freestanding (001)-oriented HfO₂ thin film 6 cation layers thick, cut from the ferroelectric orthorhombic Pca2_1 phase, polar axis c, 1×2 cell, with 2 × (OH⁻ added on the positive face and H⁺ added on the negative face), doped with 1 Si for Hf per 52 Å² cell, dopants in the outermost cation layer at the polarization's negative face
functional: PBEsol on r²SCAN+rVV10 geometries
remark: not checked against measurements; includes a lasting rearrangement of the host
silicon doping energy ΔE for film + SiO2 (α-cristobalite) → doped film + HfO₂ (monoclinic): -0.808 eV per Si